DFT results

Crystal & Symmetry & System & Method & Remark & Result \\
\hline
Pt & No. 225 & isolated 2.94 nm thick (100) slab, thickness 15 ML, temperature 300 K, current direction [011] & PBEsol + non-self-consistent spin-orbit coupling & not checked against measurements & ballistic conductance per width (Fermi level shifted by -0.2 eV) 55.4 G₀/nm; ballistic conductance per width (Fermi level shifted by -0.1 eV) 55.7 G₀/nm; ballistic conductance per width (Fermi level shifted by +0.1 eV) 46.4 G₀/nm; ballistic conductance per width (Fermi level shifted by +0.2 eV) 43.9 G₀/nm \\
Cu & No. 225 & isolated 0.62 nm thick (111) slab, 3 atomic planes, ordered array of 9 N adatoms per nm² on the upper surface, at 300 K, current flow in the [1-21] direction & RPBE on rescaled r2SCAN geometries & not checked against measurements & ballistic conductance per width (Fermi level shifted by -0.2 eV) 6.06 G₀/nm; ballistic conductance per width (Fermi level shifted by -0.1 eV) 6.37 G₀/nm; ballistic conductance per width (Fermi level shifted by +0.1 eV) 4.66 G₀/nm; ballistic conductance per width (Fermi level shifted by +0.2 eV) 4.06 G₀/nm \\
Rh & No. 225 & isolated 0.88 nm thick (111) slab, thickness 4 ML, temperature 300 K, current direction [1-21] & PBEsol + non-self-consistent spin-orbit coupling on rescaled r2SCAN geometries & not checked against measurements & ballistic conductance per width (Fermi level shifted by -0.2 eV) 21.9 G₀/nm; ballistic conductance per width (Fermi level shifted by -0.1 eV) 21.3 G₀/nm; ballistic conductance per width (Fermi level shifted by +0.1 eV) 19.6 G₀/nm; ballistic conductance per width (Fermi level shifted by +0.2 eV) 19.5 G₀/nm \\
AlRh & No. 221 & isolated 0.63 nm thick (110) slab, 3 atomic planes, ordered array of 8 N adatoms per nm² on the upper surface, at 300 K, current flow in the [1-10] direction & r2SCAN & not checked against measurements; magnetic here, unlike the bulk, perhaps spuriously; functionals differ widely on its moments; the adsorbed layer is unstable against desorbing as molecules & ballistic conductance per width 4.20 G₀/nm; ballistic conductance per cross-sectional area 0.516 ×10¹⁵ S/m²; ratio to the bulk's ballistic conductance per area 1.25; ratio to the bulk's conductivity (at the same constant relaxation time) 0.719; share of the ballistic conductance in the majority spin channel 38 %; ratio to the clean film's ballistic conductance (along the same crystal direction) 0.794 \\
Mo & No. 229 & isolated 0.67 nm thick (110) slab, thickness 3 ML, temperature 300 K, current direction [1-1-1] & PBEsol + non-self-consistent spin-orbit coupling on rescaled r2SCAN geometries & not checked against measurements & ballistic conductance per width (Fermi level shifted by -0.2 eV) 14.9 G₀/nm; ballistic conductance per width (Fermi level shifted by -0.1 eV) 14.3 G₀/nm; ballistic conductance per width (Fermi level shifted by +0.1 eV) 14.1 G₀/nm; ballistic conductance per width (Fermi level shifted by +0.2 eV) 14.6 G₀/nm \\
Os & No. 194 & isolated 1.1 nm thick (11-20) slab, thickness 8 ML, temperature 300 K, current direction [1-100] & r2SCAN & not checked against measurements; the relaxation wasn't fully converged; magnetic here, unlike the bulk, perhaps spuriously; functionals differ widely on its moments & ballistic conductance per width (Fermi level shifted by -0.2 eV) 9.18 G₀/nm; ballistic conductance per width (Fermi level shifted by -0.1 eV) 9.90 G₀/nm; ballistic conductance per width (Fermi level shifted by +0.1 eV) 9.08 G₀/nm; ballistic conductance per width (Fermi level shifted by +0.2 eV) 9.18 G₀/nm \\
W & No. 229 & isolated 1.35 nm thick (110) slab, thickness 6 ML, temperature 300 K, current direction [001] & PBEsol on rescaled r2SCAN geometries & not checked against measurements & ballistic conductance per width 20.7 G₀/nm; ballistic conductance per cross-sectional area 1.20 ×10¹⁵ S/m²; ratio to the bulk's ballistic conductance per area 1.21; ratio to the bulk's conductivity (at the same constant relaxation time) 1.06 \\
AlRu & No. 221 & isolated 0.63 nm thick (110) slab, thickness 3 ML, temperature 300 K, current direction [001] & PBEsol + non-self-consistent spin-orbit coupling on rescaled r2SCAN geometries & not checked against measurements & ballistic conductance per width 8.51 G₀/nm; ballistic conductance per cross-sectional area 1.04 ×10¹⁵ S/m²; ratio to the bulk's ballistic conductance per area 0.825; ratio to the bulk's conductivity (at the same constant relaxation time) 0.542 \\
AlNi & No. 221 & isolated 1.29 nm thick (100) slab, 9 atomic layers, Al-terminated on both sides, ordered Cl adlayer of 6.1 atoms/nm² on the top surface, T = 300 K, transport along [010] & r2SCAN & not checked against measurements & ballistic conductance per width 14.2 G₀/nm; ballistic conductance per cross-sectional area 0.852 ×10¹⁵ S/m²; ratio to the bulk's ballistic conductance per area 0.862; ratio to the bulk's conductivity (at the same constant relaxation time) 0.757; ratio to the clean film's ballistic conductance (along the same crystal direction) 0.920 \\
Ir & Fm-3m & free-standing 1.16 nm thick (100) film, 6 atomic layers, with 6.7 F atoms/nm² adsorbed in an ordered layer on the top face, 300 K, current along [011] & PBEsol + non-self-consistent spin-orbit coupling on rescaled r2SCAN geometries & not checked against measurements & ballistic conductance per width 16.0 G₀/nm; ballistic conductance per cross-sectional area 1.08 ×10¹⁵ S/m²; ratio to the bulk's ballistic conductance per area 0.554; ratio to the bulk's conductivity (at the same constant relaxation time) 0.352; ratio to the clean film's ballistic conductance (along the same crystal direction) 0.737 \\
CW & No. 187 & isolated 2.98 nm thick (0001) slab, 21 atomic layers, W-terminated on both sides, T = 300 K, transport along [11-20] & PBEsol on rescaled r2SCAN geometries & not checked against measurements & ballistic conductance per width 13.1 G₀/nm; ballistic conductance per cross-sectional area 0.342 ×10¹⁵ S/m²; ratio to the bulk's ballistic conductance per area 1.13; ratio to the bulk's conductivity (at the same constant relaxation time) 1.10 \\
Ru & P63/mmc & free-standing 1.71 nm thick (0001) film, 8 atomic layers, with 7.9 F atoms/nm² adsorbed in an ordered layer on the top face, 300 K, current along [1-100] & r2SCAN & not checked against measurements & ballistic conductance per width 30.4 G₀/nm; ballistic conductance per cross-sectional area 1.38 ×10¹⁵ S/m²; ratio to the bulk's ballistic conductance per area 0.981; ratio to the bulk's conductivity (at the same constant relaxation time) 0.772; ratio to the clean film's ballistic conductance (along the same crystal direction) 0.922 \\
NiSi2 & No. 225 & isolated 1.24 nm thick (111) slab, 12 atomic layers thick, terminated on each side by Si 0.78 Å above the next Ni plane before relaxation, ordered top-side Cl adsorption at 8×10¹⁴ atoms/cm², [1-21] transport at 300 K & r2SCAN & not checked against measurements & ballistic conductance per width (Fermi level shifted by -0.2 eV) 7.84 G₀/nm; ballistic conductance per width (Fermi level shifted by -0.1 eV) 7.58 G₀/nm; ballistic conductance per width (Fermi level shifted by +0.1 eV) 7.47 G₀/nm; ballistic conductance per width (Fermi level shifted by +0.2 eV) 8.45 G₀/nm \\
Si2Ti & No. 70 & isolated 0.64 nm thick (001) slab, a < b < c setting, 3 atomic layers thick, ordered Cl adlayer on the top surface at 5.1 atoms/nm², T = 300 K, transport along [100] & r2SCAN & not checked against measurements & ballistic conductance per width (Fermi level shifted by -0.2 eV) 3.01 G₀/nm; ballistic conductance per width (Fermi level shifted by -0.1 eV) 3.81 G₀/nm; ballistic conductance per width (Fermi level shifted by +0.1 eV) 4.89 G₀/nm; ballistic conductance per width (Fermi level shifted by +0.2 eV) 5.23 G₀/nm \\
Al & No. 225 & isolated 0.69 nm thick (111) slab, 3 atomic planes, ordered array of 7.3 O adatoms per nm² on the upper surface, at 300 K, current flow in the [1-21] direction & RPBE on rescaled r2SCAN geometries & not checked against measurements & ballistic conductance per width 6.48 G₀/nm; ballistic conductance per cross-sectional area 0.714 ×10¹⁵ S/m²; ratio to the bulk's ballistic conductance per area 0.481; ratio to the bulk's conductivity (at the same constant relaxation time) 0.279; ratio to the clean film's ballistic conductance (along the same crystal direction) 0.596 \\
Al2Cu & No. 140 & isolated 3.11 nm thick (110) slab, [1-1-1] transport at 300 K, 29-atomic-layer slab with two Al-terminated surfaces, each cleaved 1.35 Å above the underlying Al layer & PBEsol on rescaled r2SCAN geometries & not checked against measurements & ballistic conductance per width 32.9 G₀/nm; ballistic conductance per cross-sectional area 0.819 ×10¹⁵ S/m²; ratio to the bulk's ballistic conductance per area 0.833; ratio to the bulk's conductivity (at the same constant relaxation time) 0.667 \\
CoSi2 & No. 225 & isolated 0.61 nm thick (111) slab, 6 atomic layers thick, terminated on each side by Si 0.77 Å above the next Co plane before relaxation, ordered top-side Cl adsorption at 8.2×10¹⁴ atoms/cm², [10-1] transport at 300 K & RPBE on rescaled r2SCAN geometries & not checked against measurements & ballistic conductance per width 4.00 G₀/nm; ballistic conductance per cross-sectional area 0.498 ×10¹⁵ S/m²; ratio to the bulk's ballistic conductance per area 0.636; ratio to the bulk's conductivity (at the same constant relaxation time) 0.601; ratio to the clean film's ballistic conductance (along the same crystal direction) 0.483 \\
Al3Sc & Pm-3m & free-standing 1.3 nm thick (110) film, 9 atomic layers, both faces Al-terminated, 300 K, current along [001] & RPBE on rescaled r2SCAN geometries & not checked against measurements & ballistic conductance per width 10.3 G₀/nm; ballistic conductance per cross-sectional area 0.608 ×10¹⁵ S/m²; ratio to the bulk's ballistic conductance per area 1.06; ratio to the bulk's conductivity (at the same constant relaxation time) 0.795 \\
MoP & No. 187 & isolated 0.84 nm thick (10-10) slab, asymmetric slab of 6 atomic layers, ordered Cl adlayer of 9.7 atoms/nm² on the P-terminated top surface, T = 300 K, transport along [0001] & PBEsol on rescaled r2SCAN geometries & not checked against measurements; the adsorbed atoms are so close that they probably repel and overlap & ballistic conductance per width (Fermi level shifted by -0.2 eV) 7.59 G₀/nm; ballistic conductance per width (Fermi level shifted by -0.1 eV) 8.14 G₀/nm; ballistic conductance per width (Fermi level shifted by +0.1 eV) 7.10 G₀/nm; ballistic conductance per width (Fermi level shifted by +0.2 eV) 6.07 G₀/nm \\
AlCo & No. 221 & isolated 1.2 nm thick (110) slab, thickness 6 ML, temperature 300 K, current direction [001] & r2SCAN on rescaled PBEsol geometries & not checked against measurements & ballistic conductance per width 10.6 G₀/nm; ballistic conductance per cross-sectional area 0.685 ×10¹⁵ S/m²; ratio to the bulk's ballistic conductance per area 1.65; ratio to the bulk's conductivity (at the same constant relaxation time) 1.25 \\
MoSi2 & No. 139 & isolated 0.68 nm thick (110) slab, 3 atomic planes, ordered array of 5.6 Cl adatoms per nm² on the upper surface, at 300 K, current flow in the [1-1-1] direction & r2SCAN & not checked against measurements & ballistic conductance per width 5.49 G₀/nm; ballistic conductance per cross-sectional area 0.627 ×10¹⁵ S/m²; ratio to the bulk's ballistic conductance per area 4.63; ratio to the bulk's conductivity (at the same constant relaxation time) 2.46; ratio to the clean film's ballistic conductance (along the same crystal direction) 1.11 \\
Nb & No. 229 & isolated 1.17 nm thick (110) slab, thickness 5 ML, temperature 300 K, current direction [001] & PBEsol + non-self-consistent spin-orbit coupling on rescaled r2SCAN geometries & not checked against measurements & ballistic conductance per width 24.8 G₀/nm; ballistic conductance per cross-sectional area 1.66 ×10¹⁵ S/m²; ratio to the bulk's ballistic conductance per area 0.839; ratio to the bulk's conductivity (at the same constant relaxation time) 0.781 \\
AlIr & No. 221 & isolated 0.42 nm thick (110) slab, thickness 2 ML, temperature 300 K, current direction [001] & r2SCAN & not checked against measurements & ballistic conductance per width (Fermi level shifted by -0.2 eV) 6.41 G₀/nm; ballistic conductance per width (Fermi level shifted by -0.1 eV) 6.10 G₀/nm; ballistic conductance per width (Fermi level shifted by +0.1 eV) 5.39 G₀/nm; ballistic conductance per width (Fermi level shifted by +0.2 eV) 5.31 G₀/nm \\